DFT results

Task: estimate the DFT (r2SCAN) result for the (100) surface of TiRh2Sn2 [Pmmn].
Answer: work function Φ 4.30 eV

Q: What does r2SCAN+rVV10 give for Rh3TlPbS2 [R-3m]?
A: The volume is 18.6 Å3/atom.